DFT results

compound & system & method & remark & frozen-geometry removal energy E$_{rem}$ of neutral HfF [eV] \\
\hline
rearranged form of amorphous HfO2 with F, then modified (O replaced by 2 F: 1.7 per nm²) & recoil ejection of HfF from the surface, kick along the outward normal to the group HfF as a whole, which has 1 Hf-O and 6 Hf-F bonds to the surface and whose Hf lies 1.76 Å below the highest atom, 1.19 nm² cell at 0 K & r²SCAN+rVV10 on r²SCAN geometries & not checked against measurements; a learned potential made the glass & 22.19 \\